Relaxed structures from a DFT study of Se on As's site at the As core of the Lomer edge dislocation in GaAs (F-43m)

They can include metastable forms and reference structures, such as a clean host or a free molecule. Learned potentials proposed many of the starting structures, and made any amorphous part.

The defect in the dipole's cell (As279Ga280Se, net moment 1 μB), relaxed in r2SCAN:
560
Lattice="19.9079 -20.1493 -2.0116 19.9108 20.1493 1.9971 0 0 16.0337" pbc="T T T"
As 18.083 -16.501 -0.018
As 22.083 -16.543 -0.007
Ga 24.436 -12.278 -0.008
Ga 20.449 -12.235 -0.004
Ga 16.548 -12.139 -0.006
Ga 12.632 -11.98 -0.005
As 26.513 -10.888 -0.011
As 18.534 -10.751 -0.007
As 22.46 -10.804 -0.008
As 10.616 -10.674 -0.004
As 14.639 -10.679 -0.006
Ga 8.634 -6.675 -0.003
Ga 12.6 -6.674 -0.005
Ga 16.5 -6.562 -0.006
Ga 20.371 -6.472 -0.008
Ga 24.382 -6.466 -0.009
Ga 28.468 -6.392 -0.011
Ga 32.555 -6.398 -0.012
As 10.616 -5.362 -0.004
As 6.728 -5.223 -0.003
As 14.505 -5.224 -0.005
As 18.357 -5.036 -0.007
As 22.321 -5.026 -0.009
As 26.359 -4.978 -0.009
As 34.672 -4.992 -0.014
As 30.513 -4.873 -0.011
Ga 9.401 -1.239 -0.004
Ga 11.836 -1.238 -0.004
Ga 37.074 -0.857 -0.015
Ga 5.563 -0.825 -0.002
Ga 15.682 -0.823 -0.006
Ga 1.597 -0.746 -0.001
Ga 19.694 -0.741 -0.007
Ga 23.731 -0.697 -0.008
Ga 27.803 -0.625 -0.01
Ga 33.2 -0.64 -0.012
Ga 19.994 -17.931 0.065
As 19.566 -19.406 1.996
Ga 18.307 -15.085 2
Ga 22.269 -15.124 2.01
As 20.338 -13.661 1.997
As 24.355 -13.733 1.996
As 16.48 -13.522 1.994
Ga 18.533 -9.356 1.998
Ga 22.46 -9.359 1.997
Ga 26.501 -9.399 1.994
Ga 10.617 -9.332 2
Ga 14.628 -9.332 1.998
As 8.607 -8.017 2.001
As 12.625 -8.016 1.999
As 16.579 -7.932 1.998
As 20.473 -7.897 1.997
As 24.468 -7.927 1.995
As 28.506 -7.887 1.994
Ga 10.617 -4.03 2
Ga 6.847 -3.864 2.001
Ga 14.389 -3.863 1.999
Ga 18.163 -3.623 1.997
Ga 22.133 -3.594 1.996
Ga 34.776 -3.551 2
Ga 26.221 -3.52 1.995
Ga 30.503 -3.378 1.995
As 8.792 -2.511 2.001
As 12.441 -2.514 2
As 5.124 -2.21 2.003
As 16.113 -2.214 1.998
As 36.965 -2.164 2.035
As 20.05 -2.146 1.997
As 24.059 -2.117 1.997
As 28.215 -2.019 1.994
As 32.807 -2.026 1.998
Ga 8.196 1.91 2.003
Ga 13.056 1.907 1.999
Ga 4.08 2.102 2.016
Ga 17.182 2.098 1.997
Ga 21.194 2.147 1.997
Ga 25.121 2.211 1.996
Ga 35.939 2.208 2.007
Ga 28.791 2.679 1.996
Ga 32.261 2.673 1.994
As 10.619 3.104 2
As 6.254 3.47 2.003
As 14.994 3.466 1.999
As 19.099 3.584 1.998
As 23.064 3.646 1.996
As 26.769 3.933 1.995
As 34.287 3.927 1.99
As 30.529 4.273 1.993
Ga 8.601 7.716 2.001
Ga 12.632 7.713 2
Ga 16.709 7.861 1.999
Ga 20.699 7.903 1.997
Ga 24.597 8.008 1.996
Ga 28.511 8.17 1.994
As 10.616 9.236 2
As 14.63 9.258 2
As 18.685 9.338 1.998
As 22.609 9.397 1.996
As 26.503 9.472 1.995
Ga 24.644 13.589 1.995
Ga 16.748 13.672 1.999
Ga 20.774 13.67 1.997
As 18.817 15.114 1.998
As 22.783 15.118 1.996
Ga 19.958 -17.989 4.005
As 22.054 -16.561 4.001
As 18.083 -16.499 4.002
Ga 24.436 -12.28 4.001
Ga 20.447 -12.238 4.003
Ga 16.549 -12.143 4.001
Ga 12.632 -11.98 4.003
As 26.512 -10.888 3.998
As 18.533 -10.752 4.001
As 22.459 -10.806 4
As 10.617 -10.674 4.004
As 14.64 -10.681 4.001
Ga 8.634 -6.675 4.005
Ga 12.6 -6.675 4.004
Ga 16.5 -6.563 4.003
Ga 20.371 -6.473 4.001
Ga 24.383 -6.466 3.999
Ga 28.47 -6.391 3.999
Ga 32.559 -6.397 4.001
As 10.616 -5.363 4.005
As 6.728 -5.223 4.005
As 14.505 -5.224 4.003
As 18.357 -5.037 4.001
As 22.321 -5.026 4
As 26.36 -4.978 4
As 34.676 -4.991 4.006
As 30.516 -4.872 4
Ga 9.404 -1.239 4.005
Ga 11.838 -1.24 4.005
Ga 5.566 -0.821 4.009
Ga 15.683 -0.822 4.002
Ga 1.56 -0.734 4.018
Ga 19.695 -0.741 4.001
Ga 23.731 -0.697 4.001
Ga 37.309 -0.686 4.005
Ga 27.805 -0.624 3.999
Ga 33.23 -0.63 4
As 7.758 0.53 4.007
As 13.485 0.528 4.003
As 3.691 0.699 4.014
As 17.557 0.696 4.001
As 21.588 0.747 4.001
As 25.618 0.827 4
As 35.428 0.831 4.002
As 29.279 1.339 3.999
As 31.767 1.338 3.997
Ga 10.619 4.63 4.005
Ga 6.41 4.913 4.009
Ga 14.832 4.908 4.003
Ga 18.885 5.007 4.002
Ga 22.846 5.059 4.001
Ga 26.679 5.305 3.999
Ga 34.374 5.302 3.996
Ga 30.527 5.574 3.997
As 8.586 6.211 4.005
As 12.652 6.209 4.004
As 16.796 6.409 4.003
As 20.81 6.482 4.001
As 24.665 6.632 4
As 28.517 6.836 3.998
As 32.537 6.834 3.996
Ga 10.611 10.74 4.005
Ga 14.635 10.745 4.005
Ga 18.683 10.783 4.002
Ga 22.611 10.79 4
Ga 26.515 10.818 3.999
As 16.671 12.217 4.004
As 24.562 12.22 3.999
As 12.627 12.26 4.006
As 20.669 12.25 4.002
Ga 19.013 16.54 3.997
Ga 22.979 16.538 3.994
As 21.082 18.025 4.001
As 19.56 -19.401 6.004
Ga 18.303 -15.082 6.006
Ga 22.264 -15.132 6.003
As 20.337 -13.662 6.005
As 24.351 -13.736 6.002
As 16.477 -13.519 6.006
Ga 18.532 -9.358 6.005
Ga 22.46 -9.36 6.004
Ga 26.501 -9.399 6.002
Ga 10.617 -9.332 6.008
Ga 14.63 -9.335 6.007
As 8.607 -8.017 6.009
As 12.627 -8.018 6.007
As 16.579 -7.933 6.006
As 20.473 -7.898 6.005
As 24.468 -7.928 6.003
As 28.507 -7.886 6.002
Ga 10.619 -4.03 6.009
Ga 6.849 -3.863 6.01
Ga 14.391 -3.863 6.008
Ga 18.164 -3.623 6.005
Ga 22.134 -3.594 6.004
Ga 26.224 -3.52 6.004
Ga 34.815 -3.518 6.001
Ga 30.514 -3.372 6.002
As 8.795 -2.512 6.009
As 12.443 -2.514 6.009
As 5.126 -2.212 6.012
As 16.114 -2.214 6.006
As 20.051 -2.146 6.005
As 24.061 -2.117 6.005
As 36.991 -2.117 6
As 28.219 -2.019 6.003
As 32.821 -2.021 6.003
Ga 8.194 1.911 6.011
Ga 13.055 1.908 6.008
Ga 4.067 2.106 6.017
Ga 17.182 2.099 6.005
Ga 21.194 2.147 6.006
Ga 25.12 2.211 6.004
Ga 35.937 2.215 6.005
Ga 28.791 2.678 6.004
Ga 32.259 2.676 6.001
As 10.62 3.104 6.009
As 6.249 3.469 6.011
As 14.995 3.466 6.007
As 19.099 3.584 6.007
As 23.064 3.646 6.005
As 26.769 3.933 6.003
As 34.283 3.93 6
As 30.526 4.274 6.002
Ga 8.601 7.716 6.01
Ga 12.633 7.713 6.009
Ga 16.71 7.862 6.007
Ga 20.699 7.904 6.005
Ga 24.596 8.009 6.004
Ga 28.511 8.17 6.002
As 10.617 9.236 6.009
As 14.631 9.258 6.009
As 18.686 9.339 6.007
As 22.609 9.398 6.005
As 26.503 9.472 6.003
Ga 24.642 13.593 5.999
Ga 16.755 13.678 6.007
Ga 20.774 13.675 6.005
As 18.822 15.123 6.009
As 22.782 15.124 5.999
Ga 19.958 -17.988 8.003
As 22.054 -16.561 8.005
As 18.083 -16.499 8.01
Ga 24.436 -12.28 8.004
Ga 20.447 -12.238 8.008
Ga 16.549 -12.143 8.011
Ga 12.632 -11.98 8.012
As 26.512 -10.889 8.005
As 18.533 -10.752 8.01
As 22.459 -10.806 8.008
As 10.616 -10.674 8.013
As 14.64 -10.681 8.012
Ga 8.636 -6.676 8.014
Ga 12.601 -6.675 8.011
Ga 16.501 -6.563 8.011
Ga 20.372 -6.473 8.008
Ga 24.384 -6.466 8.007
Ga 28.472 -6.389 8.006
Ga 32.568 -6.387 8.005
As 10.617 -5.363 8.012
As 6.729 -5.224 8.014
As 14.506 -5.224 8.012
As 18.358 -5.037 8.01
As 22.322 -5.026 8.008
As 26.362 -4.977 8.008
As 34.686 -4.978 8.003
As 30.519 -4.87 8.005
Ga 9.404 -1.238 8.013
Ga 11.838 -1.239 8.013
Ga 5.563 -0.819 8.015
Ga 15.683 -0.822 8.011
Ga 1.549 -0.733 8.017
Ga 19.695 -0.741 8.009
Ga 23.731 -0.697 8.009
Ga 37.321 -0.692 8.002
Ga 27.806 -0.624 8.006
Ga 33.24 -0.624 8.005
As 7.757 0.53 8.014
As 13.485 0.528 8.011
As 3.686 0.698 8.016
As 17.557 0.696 8.009
As 21.588 0.747 8.01
As 25.618 0.827 8.008
As 35.436 0.829 8.004
As 29.279 1.339 8.007
As 31.768 1.337 8.004
Ga 10.619 4.631 8.013
Ga 6.409 4.913 8.014
Ga 14.833 4.908 8.011
Ga 18.886 5.007 8.011
Ga 22.846 5.06 8.009
Ga 26.679 5.305 8.008
Ga 34.372 5.305 8.004
Ga 30.525 5.575 8.006
As 8.585 6.211 8.013
As 12.652 6.209 8.013
As 16.797 6.41 8.012
As 20.81 6.483 8.01
As 24.665 6.633 8.008
As 28.516 6.837 8.007
As 32.536 6.836 8.005
Ga 10.613 10.741 8.014
Ga 14.638 10.748 8.013
Ga 18.684 10.785 8.01
Ga 22.612 10.792 8.008
Ga 26.514 10.819 8.006
As 16.674 12.22 8.012
As 24.562 12.223 8.005
As 12.629 12.26 8.016
As 20.67 12.253 8.01
Ga 22.986 16.529 8.01
Ga 19.012 16.557 8.012
As 21.097 18.007 8.012
As 19.566 -19.407 10.012
Ga 18.307 -15.085 10.011
Ga 22.269 -15.124 9.997
As 20.338 -13.661 10.013
As 24.355 -13.733 10.009
As 16.479 -13.522 10.018
Ga 18.533 -9.356 10.013
Ga 22.46 -9.359 10.011
Ga 26.501 -9.399 10.009
Ga 10.617 -9.332 10.017
Ga 14.628 -9.332 10.015
As 8.607 -8.016 10.018
As 12.625 -8.016 10.016
As 16.579 -7.932 10.015
As 20.473 -7.897 10.013
As 24.469 -7.927 10.011
As 28.507 -7.887 10.009
Ga 10.619 -4.03 10.017
Ga 6.849 -3.863 10.017
Ga 14.391 -3.863 10.016
Ga 18.164 -3.624 10.014
Ga 22.134 -3.594 10.012
Ga 26.224 -3.519 10.012
Ga 34.814 -3.519 10.006
Ga 30.514 -3.372 10.009
As 8.795 -2.512 10.016
As 12.443 -2.514 10.017
As 5.126 -2.212 10.018
As 16.114 -2.214 10.015
As 20.051 -2.146 10.013
As 24.061 -2.117 10.013
As 36.991 -2.118 10.004
As 28.219 -2.019 10.01
As 32.821 -2.021 10.007
Ga 8.194 1.911 10.017
Ga 13.055 1.907 10.015
Ga 4.067 2.106 10.015
Ga 17.182 2.099 10.014
Ga 21.194 2.147 10.014
Ga 25.121 2.211 10.012
Ga 35.937 2.215 10.003
Ga 28.791 2.678 10.011
Ga 32.259 2.675 10.006
As 10.62 3.104 10.017
As 6.249 3.469 10.017
As 14.995 3.466 10.015
As 19.099 3.584 10.015
As 23.064 3.646 10.013
As 26.769 3.933 10.012
As 34.283 3.93 10.007
As 30.526 4.274 10.01
Ga 8.601 7.716 10.017
Ga 12.633 7.714 10.017
Ga 16.711 7.862 10.016
Ga 20.7 7.905 10.013
Ga 24.597 8.01 10.012
Ga 28.51 8.172 10.011
As 10.616 9.235 10.017
As 14.632 9.259 10.017
As 18.686 9.34 10.014
As 22.61 9.399 10.013
As 26.502 9.475 10.012
Ga 24.645 13.588 10.012
Ga 16.757 13.682 10.016
Ga 20.773 13.677 10.014
As 18.822 15.125 10.015
As 22.787 15.116 10.013
Ga 19.994 -17.929 11.94
As 18.083 -16.5 12.029
As 22.084 -16.543 12.013
Ga 24.436 -12.279 12.013
Ga 20.449 -12.235 12.014
Ga 16.548 -12.138 12.018
Ga 12.632 -11.98 12.02
As 26.513 -10.888 12.013
As 18.534 -10.75 12.018
As 22.46 -10.805 12.016
As 10.617 -10.674 12.021
As 14.639 -10.678 12.019
Ga 8.634 -6.675 12.022
Ga 12.6 -6.674 12.02
Ga 16.5 -6.562 12.019
Ga 20.372 -6.472 12.017
Ga 24.383 -6.466 12.015
Ga 28.47 -6.391 12.013
Ga 32.559 -6.397 12.009
As 10.616 -5.362 12.021
As 6.728 -5.222 12.022
As 14.505 -5.224 12.02
As 18.357 -5.036 12.018
As 22.322 -5.026 12.017
As 26.36 -4.978 12.016
As 34.676 -4.992 12
As 30.516 -4.873 12.011
Ga 9.404 -1.239 12.02
Ga 11.838 -1.24 12.021
Ga 5.566 -0.821 12.02
Ga 15.683 -0.822 12.019
Ga 1.561 -0.735 12.015
Ga 19.695 -0.741 12.018
Ga 23.731 -0.697 12.017
Ga 37.309 -0.686 11.998
Ga 27.805 -0.624 12.014
Ga 33.23 -0.63 12.011
As 7.757 0.53 12.021
As 13.485 0.528 12.02
As 3.691 0.699 12.019
As 17.557 0.696 12.018
As 21.588 0.747 12.018
As 25.618 0.827 12.016
As 35.428 0.831 12.006
As 29.279 1.339 12.016
As 31.767 1.337 12.01
Ga 10.619 4.63 12.021
Ga 6.41 4.912 12.019
Ga 14.833 4.908 12.02
Ga 18.886 5.007 12.019
Ga 22.846 5.059 12.017
Ga 26.679 5.306 12.015
Ga 34.374 5.302 12.012
Ga 30.526 5.574 12.014
As 8.586 6.211 12.021
As 12.652 6.209 12.021
As 16.797 6.41 12.02
As 20.81 6.483 12.017
As 24.665 6.633 12.016
As 28.517 6.837 12.015
As 32.537 6.834 12.014
Ga 10.613 10.74 12.02
Ga 14.638 10.748 12.021
Ga 18.684 10.785 12.019
Ga 22.612 10.792 12.017
Ga 26.514 10.82 12.017
As 16.674 12.22 12.019
As 24.561 12.223 12.019
As 12.629 12.26 12.017
As 20.67 12.253 12.018
Ga 22.986 16.529 12.017
Ga 19.012 16.557 12.019
As 21.097 18.007 12.016
Se 19.562 -19.364 14.02
Ga 18.308 -15.07 14.023
Ga 22.269 -15.116 14.02
As 20.34 -13.655 14.022
As 24.357 -13.731 14.019
As 16.477 -13.516 14.023
Ga 18.533 -9.356 14.022
Ga 22.46 -9.359 14.021
Ga 26.5 -9.399 14.018
Ga 10.617 -9.332 14.025
Ga 14.628 -9.332 14.024
As 8.607 -8.016 14.026
As 12.625 -8.016 14.024
As 16.579 -7.932 14.023
As 20.473 -7.897 14.022
As 24.468 -7.927 14.02
As 28.506 -7.887 14.018
Ga 10.616 -4.03 14.025
Ga 6.847 -3.863 14.027
Ga 14.389 -3.863 14.025
Ga 18.164 -3.623 14.022
Ga 22.133 -3.594 14.021
Ga 34.776 -3.552 14.007
Ga 26.221 -3.52 14.02
Ga 30.503 -3.378 14.016
As 8.792 -2.511 14.025
As 12.441 -2.514 14.026
As 5.123 -2.21 14.026
As 16.113 -2.214 14.023
As 36.965 -2.164 13.968
As 20.05 -2.146 14.022
As 24.059 -2.117 14.022
As 28.215 -2.019 14.019
As 32.807 -2.026 14.013
Ga 8.196 1.909 14.026
Ga 13.056 1.907 14.024
Ga 4.081 2.102 14.017
Ga 17.182 2.098 14.022
Ga 21.194 2.147 14.022
Ga 25.121 2.211 14.02
Ga 35.939 2.208 14
Ga 28.791 2.679 14.019
Ga 32.261 2.673 14.013
As 10.62 3.104 14.025
As 6.254 3.47 14.026
As 14.995 3.466 14.024
As 19.099 3.584 14.023
As 23.064 3.646 14.021
As 26.769 3.933 14.02
As 34.287 3.927 14.017
As 30.529 4.274 14.018
Ga 8.601 7.716 14.025
Ga 12.633 7.713 14.025
Ga 16.71 7.862 14.024
Ga 20.699 7.904 14.022
Ga 24.597 8.009 14.021
Ga 28.511 8.17 14.019
As 10.616 9.236 14.024
As 14.631 9.258 14.024
As 18.686 9.339 14.022
As 22.609 9.398 14.021
As 26.503 9.472 14.02
Ga 24.641 13.594 14.024
Ga 16.755 13.678 14.024
Ga 20.774 13.675 14.023
As 18.822 15.123 14.021
As 22.781 15.125 14.027
As 7.752 0.531 16.031
As 13.484 0.527 16.028
As 3.692 0.712 16.033
As 17.556 0.696 16.026
As 21.588 0.747 16.026
As 25.617 0.828 16.025
As 35.406 0.855 16.021
As 29.275 1.341 16.024
As 31.761 1.341 16.02
Ga 10.619 4.63 16.03
Ga 6.41 4.912 16.031
Ga 14.832 4.908 16.028
Ga 18.886 5.007 16.027
Ga 22.846 5.059 16.026
Ga 26.68 5.305 16.024
Ga 34.375 5.303 16.02
Ga 30.527 5.574 16.022
As 8.586 6.211 16.03
As 12.652 6.209 16.029
As 16.796 6.409 16.028
As 20.81 6.482 16.026
As 24.665 6.632 16.025
As 28.518 6.836 16.023
As 32.538 6.834 16.021
Ga 10.611 10.74 16.029
Ga 14.635 10.745 16.029
Ga 18.683 10.782 16.027
Ga 22.611 10.79 16.025
Ga 26.515 10.818 16.024
As 16.671 12.217 16.027
As 24.562 12.22 16.025
As 12.627 12.26 16.027
As 20.669 12.25 16.026
Ga 19.012 16.539 16.033
Ga 22.979 16.538 16.033
As 21.081 18.025 16.027
